Calculated properties

compound  symmetry  functional  result
monoclinic Li2NbOF5  C2  r2SCAN  formation enthalpy -3.2 eV per atom
orthorhombic nickel rhodium platinum germanide NiRhPtGe  Fmmm  r2SCAN  abs(m_spin) on Ni (SOC) 0.54 μ_B; abs(m_spin) on Rh (SOC) 0.31 μ_B; total spin magnetization with SOC 0.85 μB per formula unit
orthorhombic hafnium cobalt arsenide Hf7Co2As2  Imm2  r2SCAN  intraband plasma frequency 3.04 eV; rms electron group velocity at EF 3.15 ×10⁵ m/s; interconnect figure of merit ρλ 18.0 ×10⁻¹⁶ Ω m²; lowest plasma frequency ωp 1.25 eV; highest plasma frequency ωp in any direction 4.89 eV; resistivity × MFP along the best axis 7.31 ×10⁻¹⁶ Ω m²
Ti5Pt  Cmmm  r2SCAN  magnetic moment 0.0 Bohr magnetons per atom
Cs3Ta(O2)4  I-42m  r2SCAN  conduction-band effective mass parallel to the ab plane 2.1 m_0; me*[001] 0.73 m_0
tetragonal intermetallic Pd12Au3Bi  P4/mmm  HSE06  largest sphere-integrated Pd moment magnitude 0.42 μ_B
trigonal thallium iron iridium oxide TlFeIrO6  P312  r²SCAN+U  energy offset ΔE to the next same-spin valence band 0.09 eV
monoclinic Tl3PuSb2Te6  C2/m  r²SCAN+rVV10  average Bader volume of Tl 31.9 Å³; average Bader volume of Pu 23.8 Å³; average Bader volume of Sb 25.6 Å³; average Bader volume of Te 39.9 Å³
trigonal rubidium cadmium manganese bromide Rb3Cd2MnBr9  P-3m1  r²SCAN+U+rVV10  energy offset ΔE to the next same-spin valence band 0.21 eV
cubic intermetallic MnNiIrAl  F-43m  r2SCAN  R(450 nm) 43 %; R(550 nm) 53 %; R(633 nm) 56 %; R(650 nm) 56 %
LaNbSn3  P63/mmc  r2SCAN  free-carrier plasma energy without interband screening 2.56 eV; minimum Drude plasma frequency over polarization directions 2.38 eV; lowest volume plasmon energy Ep 14.69 eV; αs (opaque sample) 45 %; fraction of daylight transmitted by a 10-nm-thick film 16 %; width of the hyperbolic region 0.00 eV
C16H13FN2O2  P-1  r²SCAN+rVV10  electron occupation of the 2p subshell per carbon atom 2.6; carbon 2p band centre (filled states only, valence band top at zero) -5.24 eV; electron occupation of the 1s subshell per hydrogen atom 0.6; hydrogen 1s band centre (filled states only, valence band top at zero) -5.84 eV; electron occupation of the 2p subshell per oxygen atom 4.2; oxygen 2p band centre (filled states only, valence band top at zero) -4.66 eV
Ca2IrC  P4/mmm  r2SCAN  average net Bader charge per Ca atom 1.28 e; average net Bader charge per Ir atom -1.19 e; average net Bader charge per C atom -1.37 e
telluronevskite (Bi3TeSe2)  P-3m1  r²SCAN+rVV10  R(450 nm) 64 %; R(550 nm) 60 %; R(633 nm) 55 %; R(650 nm) 55 %
hexagonal cobalt nickel arsenide Co6NiAs4  P-6m2  r2SCAN  density of states at the Fermi level 0.44 per eV per atom
monoclinic CsTl2BrF2  P2_1/m  r²SCAN+rVV10 shifted to the HSE06 gap  absorption threshold for vertical transitions at α = 1 μm⁻¹ 4.26 eV; calculated optical absorption onset relative to Eg 0.21 eV; absorption threshold for vertical transitions at α = 10 μm⁻¹ 4.45 eV; α_dir(589 nm) 0.00 per μm; theoretical maximum power conversion efficiency of a 0.5 μm thick solar cell from direct absorption 0.0 %
hexagonal ordered W0.5Mo0.5Se2  P-6m2  r²SCAN+rVV10 shifted to the HSE06 gap  calculated optical absorption onset relative to Eg 0.45 eV; absorption threshold for vertical transitions at α = 10 μm⁻¹ 1.99 eV; α_dir(589 nm) 13 per μm; theoretical maximum power conversion efficiency of a 0.5 μm thick solar cell from direct absorption 18.4 %
RaSrMn2O6  P63/mmc  r²SCAN+U  magnetic moment 0.0 Bohr magnetons per atom
Sc2Pt2GaGe3  Cm  r2SCAN  density of states at the Fermi level 0.22 per eV per atom
RbNaMnBr4  P21/m  r²SCAN+U+rVV10  magnetic moment 0.0 Bohr magnetons per atom
KTlNpCl6  P-31c  r²SCAN+U  electron occupation of the 3p subshell per potassium atom 6.0; potassium 3p band centre (filled states only, valence band top at zero) -11.64 eV; electron occupation of the 6s subshell per thallium atom 2.0; thallium 6s band centre (filled states only, valence band top at zero) -2.83 eV; electron occupation of the 6p subshell per thallium atom 0.6; electron occupation of the 6d subshell per neptunium atom 2.1
LiTiO(PO4)  Pnma  r2SCAN  electron occupation of the 3d subshell per titanium atom 2.0; titanium 3d band centre (filled states only, valence band top at zero) -3.03 eV; electron occupation of the 3p subshell per phosphorus atom 1.0; phosphorus 3p band centre (filled states only, valence band top at zero) -5.25 eV; electron occupation of the 2p subshell per oxygen atom 5.0; oxygen 2p band centre (filled states only, valence band top at zero) -2.63 eV
hexagonal NaAs4O6At  P6/mmm  r²SCAN+rVV10  formation enthalpy -1.3 eV per atom
monoclinic palladium iridium selenide PdIrSe4  P2/m  r²SCAN+rVV10  elastic tensor component C46 -6.2 GPa